First-principles data

With BLYP, we obtain for BaFeRhP2 (space group I-4m2) (+0.5% uniaxial strain along [001]) a theoretical VBM–CBM gap of 0.00 eV. Calculations on Sc6NiRu2Ir3 (space group C2/m) with r²SCAN+rVV10 yield a N(E) within ~0.4 eV of E_F of 0.321 states/eV per atom and a mixing energy relative to Sc2RuIr and Sc2NiIr in the P4/mmm structure of -22.78 meV atom⁻¹. With r²SCAN+rVV10, we obtain for Mg5NiO6 (space group C2/m) a V/N of 9.2 Å³ per atom. Calculations on SrPb2Bi (space group P4/mmm) with r2SCAN yield an enthalpy of formation of -0.48 eV/atom. With PBEsol, we obtain for HfWB2 (space group Amm2) an enthalpy of formation of -0.72 eV/atom. With r2SCAN, we obtain for La4GaPS2 (space group P2/m) (remark: doubtful) a ρ(300 K) of 64.6 μΩ·cm. With HSE06, we obtain for BaCdCu2Zn (space group I-4m2) a N(E) within ~0.2 eV of E_F of 0.405 states/eV per atom. Calculations on RbNaTe (space group P4/nmm) with PET-OMat-S (machine-learned potential) (remark: without LO-TO splitting) yield a highest phonon wavenumber at q = 0 (without LO–TO splitting) of 171 cm⁻¹. With HSE06, we obtain for CaSnSe2 (space group R-3m) (on the lattice of SrSnSe2) a theoretical direct band gap of 1.555 eV. Calculations on Ti2C (space group P-3m1) with PBEsol+DMFT yield a highest long-lived on-site d-electron moment in the paramagnetic (PM) phase of 0.101 μB, a largest unscreened (instantaneous) d-shell local moment of 1.561 μB and a quasiparticle mass enhancement of 1.130. Calculations on CdB2GeO6 (space group R-3) with PBEsol yield a C33 of 175.5 GPa, a C44 of 47.40 GPa, a Poisson's ratio (Voigt–Reuss–Hill average) of 0.306, a longitudinal sound speed in the polycrystalline material of 6.987 km/s, a transverse wave speed c_T in a polycrystalline solid of 3.693 km/s and an elastic Debye temperature θ_D of 576.4 K. With AM05, we obtain for BaSrIn (space group F-43m) a N(E) within ~0.2 eV of E_F of 1.314 states/eV per atom and a ⟨v_F⟩ of 2.218 10⁵ m/s. With PET-OMat-S (machine-learned potential), we obtain for ordered In0.25Ga0.75P0.75Sb0.25 (space group P3m1) (-1.6% biaxial strain in the (11-20) plane) a V/N of 23.9 Å³ per atom. With PBEsol, we obtain for Mo3Ge2Si4 (space group C222) (on the lattice of Ta3Ge2Si4) a theoretical VBM–CBM gap of 0.00 eV. Calculations on ordered Zr0.5Hf0.5S1.5Te0.5 (space group P3m1) (-1% biaxial strain in the (0001) plane) with rVV10 yield a V/N of 24.9 Å³ per atom. Calculations on RaAl2Br6 (space group R3) (on the lattice of RaGa2Br6) with LAK yield a theoretical VBM–CBM gap of 3.88 eV.